{"formula": "Pt5Zn6", "sg": "Immm", "case": "neutral point defect O_i, 33-atom simulation cell, Zn-rich chemical potentials", "xc": "GAM", "remark": "doubtful: it includes the strain energy of another functional's geometry", "formation energy [eV]": 0.1}
{"formula": "ScSnO2", "sg": "R-3m", "case": "neutral Sn interstitial, 28-atom cell, from the pure elements", "xc": "LDA", "remark": "doubtful: it includes the strain energy of another functional's geometry", "formation energy [eV]": 2.9}
{"formula": "PdPt3S4", "sg": "P42/m", "case": "neutral point defect Pd_S, 32 atoms per supercell, pure elements as reference", "xc": "WC", "remark": "doubtful: it includes the strain energy of another functional's geometry", "formation energy [eV]": 2.8}
{"formula": "MgCdHg6S8", "sg": "P-42m", "case": "neutral point defect Cd_Hg (site 1 of 3), 32 atoms per supercell, pure elements as reference", "xc": "r²SCAN", "formation energy [eV]": -1.2}
{"formula": "CuInSn2", "sg": "P4/mmm", "case": "neutral point defect V_In, 32 atoms per supercell, pure elements as reference", "xc": "r2SCAN+D3(BJ)", "formation energy [eV]": 0.2}
{"formula": "HfTiWGe6", "sg": "P2", "case": "neutral Ti-on-W antisite, 36-atom cell, from the pure elements", "xc": "r2SCAN+SOC", "remark": "doubtful: it includes the strain energy of another functional's geometry", "formation energy [eV]": -1.7}
{"formula": "Rb3KNa2Bi2", "sg": "P3m1", "case": "neutral point defect Li_i, 32 atoms per supercell, pure elements as reference", "xc": "LDA", "remark": "doubtful: it includes the strain energy of another functional's geometry", "formation energy [eV]": 0.6}
{"formula": "YNi4Ga6", "sg": "P-6m2", "case": "neutral Ni-on-Ga antisite (12-fold site), 33-atom cell, from the pure elements", "xc": "r²SCAN", "formation energy [eV]": 0.6}
{"formula": "GeSi11", "sg": "P31m", "case": "neutral point defect V_Si (site 5 of 5), 36-atom simulation cell, Si-rich chemical potentials", "xc": "r²SCAN", "formation energy [eV]": 3.6}
{"formula": "Na2YInI6", "sg": "R3", "case": "neutral In-on-Na antisite (site 1 of 2), 30-atom cell, from the pure elements", "xc": "MACE-MPA-0 (machine-learned potential)", "formation energy [eV]": 1.7}
{"formula": "In2STe2", "sg": "Fdd2", "case": "neutral point defect In_Te, 30 atoms per supercell, pure elements as reference", "xc": "GGA-PBEsol", "remark": "doubtful", "formation energy [eV]": 1.3}
{"formula": "MgZnS2", "sg": "I-42d", "case": "neutral Mg-on-Zn antisite, 32-atom cell, from the pure elements", "xc": "vdW-DF3-opt2", "formation energy [eV]": -1.3}
{"formula": "Ca2Pd3Zn", "sg": "R-3m", "case": "neutral point defect Pd_Zn, 24 atoms per supercell, pure elements as reference", "xc": "GGA-PBEsol", "formation energy [eV]": 0.1}
{"formula": "Nb4ZnAlC2", "sg": "P-6m2", "case": "neutral point defect Zn_C, 32 atoms per supercell, pure elements as reference", "xc": "HSE", "remark": "doubtful: it includes the strain energy of another functional's geometry", "formation energy [eV]": 5.9}
{"formula": "RbK2Ag3Sb2", "sg": "R-3m", "case": "neutral Rb vacancy, 32-atom cell, from the pure elements", "xc": "HSE", "remark": "doubtful: it includes the strain energy of another functional's geometry", "formation energy [eV]": 2.3}
{"formula": "Y4CNS2", "sg": "P-3m1", "case": "neutral point defect V_C, 32 atoms per supercell, pure elements as reference", "xc": "PET-OMat-S (machine-learned potential)", "formation energy [eV]": 1.6}